First-principles data

## Al₈SbAs₇ (F4̄3m), oxygen at an interstitial site (Oᵢ), atomically ordered alloy
r²SCAN results
Bader charge of the O atom in charge state +1: -1.56 e
Bader charge of the O atom in charge state -1: -1.81 e
Bader charge of the O atom in charge state -2: -1.80 e